Task: estimate the ωB97X-D3(BJ) result for gaseous quartet Rh(PH2)F5 (remark: a species has a lower, rearranged form; a species is a high-lying quartet, not what would really form).
Answer: magnitude of the dipole moment 7.14 D

Task: estimate the ωB97X-D3(BJ) result for gaseous Al(GeH2CH3)(CH3)Cl.
Answer: magnitude of the dipole moment 1.28 D

Q: What does ωB97X-D3(BJ) give for gaseous Nb(CH3CH(CH3)O)Br4?
A: The magnitude of the dipole moment is 5.02 D.

Q: What does rev-vdW-DF2 give for gaseous In(C13H25N2)(C4H9)2 (C13H25N2 has SMILES CC(=CC(C)=NC(C)(C)C)[N-]C(C)(C)C, C4H9 has SMILES [CH2-]C(C)C) (from the P21/c structure with 4 formula units per primitive unit cell, hypothetical, modelled on the Al analogue's crystal packing)?
A: The dipole moment magnitude is 1.42 D, the ⟨In–N⟩ is 2.238 Å and the ⟨In–C⟩ is 2.208 Å.

Task: estimate the ωB97X-D3(BJ) result for gaseous Sn(OH)2Cl2.
Answer: magnitude of the dipole moment 0.49 D

Q: What does ωB97M-V without VV10//ωB97X-D3(BJ) give for gaseous NbF5(OMe2) (name: (dimethyl ether)pentafluoroniobium)?
A: The permanent electric dipole moment is 4.85 D.

Q: What does ωB97X-D3(BJ) give for gaseous TaH3(PH2)Cp?
A: The magnitude of the dipole moment is 3.32 D.

Task: estimate the ωB97X-D3(BJ) result for gaseous Ta((CH3)3CN)(N(CH3)2)2(HCOO).
Answer: magnitude of the dipole moment 0.63 D

Q: What does ωB97M-V without VV10//ωB97X-D3(BJ) give for gaseous Sc(iPr)Cl2 (name: dichloro(isopropyl)scandium)?
A: The permanent electric dipole moment is 3.25 D.

Q: What does ωB97X-D3(BJ) give for gaseous V(NH2NH)Cl3?
A: The magnitude of the dipole moment is 5.94 D.

Q: What does ωB97M-V without VV10//ωB97X-D3(BJ) give for gaseous Ge(hmds)2 (name: bis(bis(trimethylsilyl)amido)germanium)?
A: The permanent electric dipole moment is 0.18 D.

Q: What does rev-vdW-DF2 give for gaseous Ni(tBu-dad)2 (from the crystal with space group P21/c)?
A: The dipole moment magnitude is 0.02 D, the lowest harmonic vibrational frequency is 41 cm⁻¹ and the ⟨Ni–N⟩ is 1.892 Å.

Task: estimate the ωB97X-D3(BJ) result for gaseous PtBrCl(CO)2.
Answer: magnitude of the dipole moment 5.43 D

Q: What does ωB97X-D3(BJ) give for gaseous Hf(Si(CH3)(OSiH3)2)(CH3)Cp2?
A: The magnitude of the dipole moment is 3.70 D.

Q: What does ωB97X-D3(BJ) give for gaseous In(CH3)2(PH2)?
A: The magnitude of the dipole moment is 1.68 D.

Q: What does rev-vdW-DF2 give for gaseous V(C13H19)2 (C13H19 has SMILES C=C(C)[CH-]C1=CCC2CC1C2(C)C) (from the crystal with space group P212121, 8 formula units per primitive cell)?
A: The dipole moment magnitude is 0.01 D and the ⟨V–C⟩ is 2.218 Å.

Task: estimate the rev-vdW-DF2 result for gaseous C12H28GeN2S2Te (SMILES CN(C)CC(C)(C)[S][Ge]1([Te-])[S]C(C)(C)C[N+]1(C)C) (derived from the crystal (space group P21/c, 4 formula units per primitive cell)).
Answer: dipole moment magnitude 3.97 D, ⟨Ge–Te⟩ 2.486 Å, ⟨Ge–S⟩ 2.276 Å and ⟨Ge–N⟩ 2.327 Å

Task: estimate the ωB97X-D3(BJ) result for gaseous IrH(acac)(SH)(CO)2 (acac: acetylacetonate).
Answer: magnitude of the dipole moment 3.90 D

Task: estimate the ωB97X-D3(BJ) result for gaseous Mo((CH3)3CNH)(N(CH3)2)3.
Answer: magnitude of the dipole moment 0.17 D

Q: What does rev-vdW-DF2 give for gaseous Ti2(thd)2(OiPr)6 (from the crystal with space group P-1, 1 formula unit per primitive cell, hypothetical packing copied from the Hf analogue, an ordered model of a disordered crystal)?
A: The dipole moment magnitude is 0.00 D, the lowest harmonic vibrational frequency is 12 cm⁻¹, the ⟨Ti–O⟩ is 1.983 Å and the mean bridged Ti–Ti separation is 3.258 Å.

Task: estimate the ωB97X-D3(BJ) result for gaseous Ru(CH2CHCHCH2)(C2H5)I(CO)2.
Answer: magnitude of the dipole moment 5.78 D

Task: estimate the ωB97X-D3(BJ) result for gaseous BBr(CH3)2.
Answer: magnitude of the dipole moment 1.92 D

Q: What does rev-vdW-DF2 give for gaseous NbC9H27N4Si, the monomer of Nb2(C3H9NSi)2(NMe2)6 (C3H9NSi has SMILES C[Si](C)(C)[N-2]) (from the crystal with space group P-1, 6 formula units per primitive cell, hypothetical packing copied from the Ta analogue)?
A: The dipole moment magnitude is 2.04 D.

Q: What does rev-vdW-DF2 give for gaseous MgC4H10O, the monomer of Mg4(OiPr)4(Me)4 (from the crystal with space group P2/c, 2 formula units per primitive cell)?
A: The dipole moment magnitude is 0.48 D.